Computed values

Crystal	Space group	Case	Method	Remark	Result
TmCoGa5	P4/mmm, No. 123	neutral Tm-site vacancy, thulium-rich environment	r2SCAN	-	formation enthalpy 2.85 eV
LiAsSe2	Cc, No. 9	As on the Li site, Δμ at the growth limit of lowest defect ΔHf	r2SCAN with HSE06 band edges	further charges may be stable	defect formation energy E^f for a mid-gap Fermi level 0.59 eV